Simulation summary

formula	space group	case	method	remark	result
hafnium zirconate	Pc	defect pair of lanthanum on the hafnium site and fluorine on the oxygen site, polar orthorhombic phase, Hf and Zr in alternate (001) planes, charge -1, spin 1/2, on the O site with 1 Hf and 2 Zr at a mean 2.11 Å, about C1 symmetry, nucleus: O with 2 Zr at 2.14 to 2.15 Å and 2 Hf at 2.14 to 2.19 Å, 2.15 Å from the atom with the most spin	PBEsol on HSE06 geometries	-	isotropic ¹⁷O hyperfine constant A_iso -0.79 MHz; ¹⁷O dipolar hyperfine coupling T (A∥ = a_iso + 2T) -6.29 MHz; eQV_zz/h at the ¹⁷O nucleus -0.77 MHz; net unpaired spin inside the atomic Voronoi polyhedron 0.081 electrons
MoC	P-6m2	Pd migration by the vacancy mechanism, on C's site, paired with a vacancy of C, rich limits set by the pure elements or spontaneous vacancies, ignoring other compounds	DFT-r2SCAN	this method missed its lab check; an upper bound; diffusion in real samples may be far faster	Ea for diffusion, equilibrium cv, Mo-rich 3.87 eV; Ea for diffusion, equilibrium cv, C-rich 4.29 eV
BN in the cubic F-43m structure with 6.25% of the N atoms replaced by Se (5.3×10²¹ cm⁻³)	-	periodic neutral impurities, r2SCAN lattice of the undoped host, spin-orbit coupling neglected	TASK on r2SCAN geometries	the same calculation in HSE06 missed its lab check	m*e,opt 0.457 m0; unscreened free-carrier plasma energy 4.00 eV
amorphous oxide of In and Zn in the atomic ratio 1:2	-	Zn atom (bonded to 5 O; to 4 O without the defect; 3.74 Å from the defect) at interstitial H (charge -1; as H on metal; nearest metals Zn at 1.8 Å, In at 2.0 Å, In at 2.1 Å, Zn at 2.9 Å and Zn at 2.9 Å)	DFT-r2SCAN	not checked against measurements; a learned potential made the glass; usually not the lowest form at this charge; includes a lasting rearrangement of the glass; without the cell's charged background, about 0.2 eV higher per unit of positive charge; with the core hole its sign may differ	Zn 1s XPS binding energy shift (initial-state approximation) referenced to the mean of all Zn sites in the defect-free film -0.09 eV; ΔEB(Zn 1s, initial state) with respect to the same site in the defect-free cell 0.13 eV